DFT results

Task: estimate the ωB97M-V/C-PCM//B3LYP-D4 result for the aqueous cleavage of the Zn-O bond of Zn(OH)(H2O)2-OZn(OH)(H2O)2 (a cluster model of an oxide of In, Ga, Zn or Sn, such as IGZO or ITO) by NH2OH (by its O) (pathway with the entering group first bound to the metal, at 1 M etchant with 3 more explicit waters) (remark: this method missed its lab check; includes the metal's uptake of water; the metal may hold too few waters; forms with a further bridge, which can be much lower, were left out).
Answer: relative Gibbs energy of the pre-reactive complex (25 °C, separated reactants as zero) -18.8 kJ mol⁻¹, activation free energy from the separated reactants to the first transition state (Zn–O bond formation) at 25 °C 12.3 kJ mol⁻¹, G_rel of the intermediate after coordination of a new non-water ligand to the metal and before bond cleavage (25 °C, reference: separated reactants) -14.6 kJ mol⁻¹, ΔG_TS2 relative to the free reactants (Zn-O breaking, T = 25 °C) 19.5 kJ mol⁻¹ and Gibbs energy ΔG of the post-reactive complex relative to the reactants at infinite separation (25 °C) 17.4 kJ mol⁻¹

Task: estimate the HSE result for Mg_i in hafnon (HfSiO4) (lowest-energy structure on the migration pathway) (remark: not checked against measurements).
Answer: lowest principal value of the elastic dipole tensor for q = +2, E_F = E_VBM (positive = expansive) 6.3 eV, intermediate principal double-force moment of the defect (elastic dipole, positive = expansive), charge +2, Fermi level at the top of the valence band 9.8 eV and largest eigenvalue of the defect force-dipole tensor at charge +2, with the Fermi level at the valence band edge (positive when the defect expands the lattice) 18.3 eV

Task: estimate the r2SCAN ΔSCF on r2SCAN+rVV10 geometries result for an N atom (bonded to 3 C; one of 2 alike) of intact adsorbed 1,3-dimethylimidazol-2-ylidene on Mo(110)-(2×1) with 0.5 ML of O in threefold hollow sites (adsorption density 0.89 nm⁻²) (remark: not checked against measurements).
Answer: core-level N 1s binding-energy shift (relative to N bonded to 3 C in gaseous IMe, after adding the adsorbate-free surface's work function) -0.01 eV, initial-state part of the N 1s shift (relative to N bonded to 3 C in gaseous IMe, after adding the adsorbate-free surface's work function) 2.35 eV and final-state (screening) part of the N 1s shift (relative to N bonded to 3 C in gaseous IMe, after adding the adsorbate-free surface's work function) -2.36 eV

Task: estimate the r²SCAN result for substitutional Si on Ru sites at the Σ3 (112)[1-10] STGB in CsCl-structured RuAl (4.59 at/nm² of solute) (remark: the solute changed the boundary's structure).
Answer: smallest distance between an silicon atom and any ruthenium atom 2.38 angstrom, smallest distance between an silicon atom and any aluminum atom 2.57 angstrom, Bader-analysis charge state of the silicon solute (negative = electrons gained) -0.21 e and grain boundary expansion relative to the clean boundary, measured along the boundary normal 0.04 angstrom

Task: estimate the RPBE//r2SCAN+rVV10 result for the ligand transfer F* + SiCl3(CH3) → Cl* + SiFCl2(CH3), which hands Cl to a top Al atom (originally bonded to 2 O and 2 F) on non-crystalline Al2O3 with 7.2 F atoms per square nanometre (surface unit cell of 1.11 nm²) (remark: not checked against measurements; one patch of a glass that a learned potential made; the surface is metastable, as it has a lower form).
Answer: E_ads of the reactant prior to reaction (more negative = stronger binding) 0.11 eV, energy of the separated products relative to the separated reactants -0.16 eV, reaction energy to the adsorbed products, referenced to the separated reactants, excluding desorption 0.07 eV and desorption energy of the product molecule -0.23 eV

Q: What does HSE06 on r2SCAN geometries give for an O atom (bonded to 1 Ga and 3 Zn; 3.77 Å from the defect) at an O vacancy (charge 0; the missing O was bonded to 2 In, 1 Ga and 1 Zn; nearest metals In at 1.8 Å, Zn at 1.9 Å, Ga at 2.2 Å, In at 2.7 Å and Zn at 3.2 Å) in InGaZnO4 in the amorphous phase (remark: such values missed their lab check; a learned potential made the glass)?
A: The nuclear quadrupole coupling constant C_Q of ¹⁷O is 5.01 MHz.

Q: What does PBEsol on r2SCAN+rVV10 geometries give for an anatase cell of 8 TiO2 units with 4 In and 4 Sb occupying Ti positions (lowest-energy configuration in the search, zero-stress geometry, symmetry I-4m2, a ≤ b along the parent anatase axes) (remark: this method missed its lab check)?
A: The electronic contribution to the permittivity along a is 4.25, the ion-clamped dielectric constant along b is 4.25 and the optical-frequency dielectric constant for E ∥ c is 4.23.

Task: estimate the harmonic transition-state theory on RPBE//rev-vdW-DF2 result for the transfer of one hydrogen atom from adsorbed MoO2(NH) to the Mo/N-terminated β-Mo2N(001) surface to leave adsorbed MoO2N.
Answer: 200 °C forward rate constant, log10(k/s⁻¹) 1.2, 300 °C forward rate constant, log10(k/s⁻¹) 3.3, 400 °C forward rate constant, log10(k/s⁻¹) 4.8 and log10 of the reverse rate constant in s⁻¹ at 300 °C, per site at unit coverages 3.3